First-principles data

At the r²SCAN level, Cl substituting for Ir at the Σ3 (111)[1-10] symmetric tilt grain boundary in IrAl with the CsCl structure (on the Ir site under the strongest compression, 1 solute/0.62 nm²) (remark: not checked against measurements; the solute relaxes over 1 Å off that site) shows a segregation energy relative to a substitutional site in bulk IrAl (negative = favorable segregation) of -0.99 eV.
According to r²SCAN, Cu on the Al site at the coincidence interface between IrAl(110) and O-terminated α-quartz SiO2(0001) (solute on an Al site, 0.9 Å from the interface, 1.27 nm²/solute, 10:6 matched surface cells, rotated 0°, SiO2 strained by 1.4%/-0.6%) (remark: not checked against measurements; an idealized interface, with no sites tried inside the SiO2; the partner has distorted; the host has moments that may be an artifact) has a segregation energy relative to a substitutional site in bulk IrAl (negative = favorable segregation) of 1.64 eV.